DFT results

According to HSE06 on r2SCAN geometries, a Ga atom (bonded to 4 O; 3.16 Å from the defect) at an O vacancy holding one H (charge -1; as H on metal; the missing O was bonded to 2 In, 1 Ga and 1 Zn; nearest metals Zn at 2.1 Å, Ga at 2.2 Å, In at 2.6 Å, Ga at 3.2 Å and In at 3.2 Å) in low-density a-InGaZnO4 model with ρ = 4.75 g·cm⁻³ (remark: such values missed their lab check; a learned potential made the glass; it may ionize in a larger cell; metals trap two of the electrons, and in HSE06 such forms are almost never as stable as charge +1; includes a lasting rearrangement of the glass) has a ⁷¹Ga quadrupole coupling C_Q (eQV_zz/h) of -18.5 MHz.